formula & space group & system & theory & work function [eV] \\
\hline
Sc-Ta-Ru compound ScTa$_{2}$Ru & Immm & (010) surface, 9.0 Å thin film & DFT-HSE06 & 4.49 \\